Calculated properties

F-43m ZnSe(110) on Pnma CaTiO3(001) was studied in r2SCAN+rVV10 with HSE06 band edges, where its ΔEv (film relative to the substrate) equals 2.69 eV and its ΔEc (film relative to the substrate) equals 1.10 eV.
Within HSE06 with r2SCAN's spin-orbit shift, BN on WSi2N4 is found to have a computed band gap of the bottom layer of 2.73 eV and a computed band gap of the top layer of 5.65 eV.
orthorhombic CaSnO3(001) with a cubic MgAl2O4(110) overlayer was studied in r2SCAN+rVV10, where its work of separation equals 2.69 J m-2, its shortest nearest-neighbor distance across the interface equals 1.79 Å and its interface dipole Δ equals 0.398 eV.
Within DFT-r2SCAN, the (110) face of spinel zinc gallate (Fd-3m) is found to have a surface energy per unit area of 1.6 J m-2.
cubic NaI(100) deposited on tetragonal Ca4Sb2O(001) was studied in r2SCAN+rVV10 with HSE06 band edges, where its ΔEv (film relative to the substrate) equals -2.16 eV and its ΔEc (film relative to the substrate) equals 0.942 eV.
Pnma BeAl2O4(100) on P63/mmc MoS2(0001) was studied in r2SCAN+rVV10, where its work of separation equals 0.616 J m-2, its shortest nearest-neighbor distance across the interface equals 2.46 Å and its interface dipole Δ equals 0.584 eV.
Within r2SCAN+rVV10, tetragonal Cu2ZnSnS4(100) with a tetragonal NiSi3P4(100) overlayer is found to have a shortest nearest-neighbor distance across the interface of 2.20 Å.
orthorhombic YSi(111) with a tetragonal MoSi2(001) overlayer was studied in r2SCAN+rVV10, where its work of separation equals 2.27 J m-2, its shortest nearest-neighbor distance across the interface equals 2.30 Å and its ΔΦ (film relative to the substrate) equals 0.945 eV.
Sr5Si3 on Si(001) was studied in r2SCAN with HSE06 band edges, where its Ec − EF at the interface equals 0.190 eV and its EF − Ev at the interface equals 0.929 eV.
Within r2SCAN+rVV10 with HSE06 band edges, rhombohedral Sr2NBr(10-14) deposited on trigonal ZrS2(0001) is found to have a ΔEv (film relative to the substrate) of 0.847 eV and a ΔEc (film relative to the substrate) of 2.05 eV.
Within r2SCAN+rVV10, orthorhombic V3B4(001) with a cubic Na(100) overlayer is found to have a work of separation of 1.06 J m-2, a shortest nearest-neighbor distance across the interface of 2.90 Å and a ΔΦ (film relative to the substrate) of -1.41 eV.
CuPd(110) on LiNbO3(11−20) (lithium niobate structure) was studied in r2SCAN+rVV10 with HSE06 band edges, where its Ec − EF at the interface equals 1.07 eV.